r2SCAN run on K3BiCd2O6 (potassium bismuth cadmium oxide) in #12 finished: volume = 15 Å³/atom